First-principles data

| compound | space group | case | theory | remark | result |
|---|---|---|---|---|---|
| molybdenum (Mo) | Im-3m | cleavage along a (100) plane doped with Nb at Mo sites, 2.52 Nb atoms/nm² (1 per 4 primitive surface cells), charge-neutral supercell, cleaved between atomic layers 1.58 Å apart | r2SCAN | may be of another magnetic state; r2SCAN probably overstates the clean faces' magnetism | maximum local magnetic moment at a rigid opening of 2.2 Å 0.81 μB; max. atomic magnetic moment (rigid cleavage, fully separated) 0.99 μB |
| the reactant complex of the gas-phase ligand exchange Ni(CH2CHCH2)Cp + Al(C2H5)3 → Ni(C2H5)Cp + Al(CH2CHCH2)(C2H5)2 | - | singlet | ωB97X-D3(BJ) | - | d(Al–C) for the bond formed by the reaction 3.39 angstrom; aluminum-carbon bond order from Mayer analysis for the bond that the reaction forms 0.00 |
| reaction Ir(EtCp)(chd)(g) + 9/2 CH3OH(g) → Ir(s) + 13/2 C2H4(g) + 9/2 HCHO(g) | - | chd: 1,3-cyclohexadiene | optB88-vdW//rev-vdW-DF2 | this method missed its lab check, putting depositions too far uphill | E_elec(products) − E_elec(reactants) 5.86 eV; Gibbs free energy change at 200 °C for gaseous reactants and products each at 1 bar 0.68 eV; Gibbs free energy change at 300 °C for gaseous reactants and products each at 1 bar -0.23 eV; Gibbs free energy change at 400 °C for gaseous reactants and products each at 1 bar -1.14 eV |
| the aqueous oxidation of the Ge-Si bond of Ge(SiH3)(OH)F-SiH3 (a cluster model of SiGe) by H2O2 | - | 3 further explicit waters, etchant at 1 mol/L, multistep oxidation | ωB97M-V/C-PCM//B3LYP-D4 | this method missed its lab check; no saddle was found, so a constrained structure stands in for it | G(TS1) − ΣG(isolated reactants) at 25 °C (Si–O bond formation and 2 H transfers) 81.5 kJ/mol |
| twin boundary on the (31-43) plane of WC-type TaN | - | - | LAK + Landauer transport | the same calculation in r2SCAN missed its lab check on pure metals' clean boundaries; a lower structure may exist; sensitive to the cell, as the crystal has few channels | area-normalized resistance 90.1 fΩ m²; mean electron reflection probability 69.9 %; Landauer G/A 0.007757 ×10¹⁵ S/m² |
| hydroxylated (-111) surface of monoclinic ZrO2 with 4.5 bridging OH groups per nm² | - | F atom (bonded to N; one of 3 alike) of intact adsorbed NF3, surface concentration Γ = 0.75 nm⁻² | r2SCAN ΔSCF on r2SCAN+rVV10 geometries | not checked against measurements; at best metastable, as a reacted form is lower; less sure, as electrons probably drifted into a level that the hole pulls down | F 1s binding energy minus that of F bonded to N in gaseous NF3 -1.54 eV; screening contribution to the F 1s binding energy shift with respect to F bound to N in gaseous NF3 -1.96 eV |
| amorphous Ga-Zn-O with Ga:Zn = 1:1 | - | O atom (bonded to 3 Ga; 3.69 Å from the defect) at interstitial H (charge -1; as H on metal; nearest metals Ga at 1.6 Å, Zn at 2.1 Å, Ga at 2.9 Å, Zn at 3.0 Å and Zn at 3.3 Å) | r2SCAN | not checked against measurements; a learned potential made the glass; usually not the lowest form at this charge; without the cell's charged background, about 0.2 eV higher per unit of positive charge; with the core hole its sign may differ | initial-state oxygen 1s core-electron binding energy minus its mean value in the film without defects -0.03 eV; initial-state contribution to the O 1s binding energy shift, referenced to the same atom with no defect present -0.08 eV |
| TiSi | Pnma | randomly placed Ti atoms on Si sites, 3.1 per 100 lattice sites, or 6% of the Si sites, begun with parallel moments, atoms at rest, averaged over directions, two spin channels in parallel | LDA + Kubo-Greenwood on PBEsol geometries | spin mixing could raise it; may be somewhat high, as the method gives the perfect crystal a resistivity too; the host has few or slow carriers, so it may be off severalfold; relaxed without spin | residual (zero-temperature) resistivity 157 μΩ-cm; ratio of residual resistivity ρ0 to defect content 50 μΩ cm per % of sites |
| HZO (HfZrO4) | Pc | substitutional Si on the Hf site neighboring interstitial O (Si_Hf–O_i), polar orthorhombic phase, Hf and Zr in alternate (001) planes, charge -2, at a 3-fold site of O, C1 symmetry, local vibrational mode: the highest of 3 found about its light atoms, mainly a stretch of Si-O | r2SCAN | its lab check passed, but had no case like this | change in harmonic vibrational frequency upon ¹⁸O labeling of the ¹⁶O atom of the defect -22.5 cm^-1; harmonic vibrational frequency shift on substituting ³⁰Si for the defect's ²⁸Si -6.7 cm^-1 |
| acid hydrolysis of the Si–O bond in the SiO2 cluster model SiF3-OSi(OH)3 by aqueous H3O⁺ | - | extra explicit waters: 4, etchant: 1 M, mechanism: associative | ωB97M-V/C-PCM//B3LYP-D4 | this method missed its lab check; probably too high, as the hydronium must stay beside the bond | G(reactant complex) − G(separated reactants) at 25 °C 32.8 kJ/mol; ΔG‡(TS1) vs. separated reactants (Si–O formation, 25 °C) 50.8 kJ/mol; relative Gibbs energy of intermediate 1 (adduct, 25 °C, separated reactants = 0) 40.8 kJ/mol; Gibbs free energy of the second intermediate (adduct) relative to the separated reactants at 25 °C 60.5 kJ/mol; G_rel of the 3rd TS (H transfer, T = 25 °C, zero at separated reactants) 67.9 kJ/mol; G(INT3, adduct) − G(separated reactants) at 25 °C 62.6 kJ/mol |
| wurtzite Al0.75Sc0.25N with Zn on 8.33% of the cation sites and Zr on 8.33% of the cation sites | - | stress-free, one quasi-random Al28Sc12Zr4Zn4N48 cell, lowest unconstrained path found for polarization reversal in 48 formula units | r2SCAN | not checked against measurements | energy barrier to polarisation reversal, ΔEb 69.3 meV per formula unit |
| missing O atom with F added, near the boundary of amorphous Al2O3 on amorphous SiO2 | - | at a depth of 5.2 Å in amorphous Al2O3 from interface 1 | HISS | one site in one model; not checked against measurements | F binding energy at fixed charge state q = 0 (free-atom reference, positive = bound) 5.91 eV; F binding energy at fixed charge state q = -1 (free-atom reference, positive = bound) 6.75 eV; binding energy with respect to atomic F (positive = exothermic binding) at EF = EC of amorphous Al2O3 5.83 eV |
| zirconium silicate (ZrSiO4) | I41/amd | substitutional vanadium on the Zr site, dopant-favourable growth limit, (Δμ_V, Δμ_Zr) = (-4.04, -7.63) eV with respect to the elements | r2SCAN with HSE06 band edges | not checked against measurements | E_f(q = +1, EF = E_VBM) 0.10 eV; E_f(q = 0, EF = E_VBM) 1.91 eV; E_f(q = -1, EF = E_VBM) 4.81 eV; E_f(q = -2, EF = E_VBM) 9.93 eV; E_form (EF at midgap) 1.59 eV |
| a-HfO2 functionalized with OH at 6.7 groups/nm² | - | surface O atom (bonded to Hf, and to Si of the adsorbate; accepting an H bond from O; level with the adsorbate-free surface's top heavy atom) beside reacted SiMe2Cl2 (split into C2H6ClSi (on O) and Cl (on Hf)), surface concentration Γ = 0.84 nm⁻² | r2SCAN+rVV10 | one small patch, and a learned potential made the glass; other products may be lower | length of the O–Hf bond 2.10 angstrom; surface–adsorbate O–Si bond length 1.63 angstrom; H···A hydrogen-bond length (accepted from O) 1.46 angstrom |
| reaction CH3N(CH)CH3* → N(CH3)2* + CH* on Al-terminated D0₂₃-ZrAl3(110) | - | - | optB88-vdW//rev-vdW-DF2 | not checked against measurements | reaction energy for separately adsorbed reactants and products -1.43 eV |
| bare Al(111) | - | C atom (in C2H6N; bonded to 3 H and N; one of 2 alike) of reacted Sn(NMe2)4 (split into C6H18N3Sn (on Al) and C2H6N (on Al)), coverage 0.91 per nm² | PBEsol ΔSCF on r2SCAN+rVV10 geometries | not checked against measurements; other products may be lower | vacuum-referenced C 1s binding-energy shift (using the adsorbate-free surface work function) relative to C bonded to 3 H and N in gaseous Sn(NMe2)4 -1.42 eV |